At the PBE level, NbW2MoSi8 (P2/m) shows a density of states within about 0.4 eV of the Fermi level of 0.208 states/eV per atom.
At the PBE level, CaF2-type cobalt disilicide (+3% uniaxial strain along [111], other dimensions held) (remark: without LO-TO splitting) shows a top optical phonon of 315 cm-1.
According to PW91, BaCoPtAs$_{2}$ (I-4m2) (on the lattice of BaCoNiAs2) (remark: doubtful) has a net moment of 0.23 μB/atom.
At the GFN1-xTB (tight binding) level, ordered In$_{0.5}$Ga$_{0.5}$N (P3m1) shows a lowest optical phonon at the zone centre (negative if imaginary) of 78.82 cm⁻¹.